First-principles data

NbNiP2 in Pnma / r²SCAN / ħω_max: 54 meV
D022 Pd3Ta / r²SCAN / ħω_max: 29 meV
FeB-type hafnium monosilicide / PBEsol + SOC / ħω_max: 52 meV
Ba3GaAlGe2 in Imm2 / r²SCAN / ħω_max: 40 meV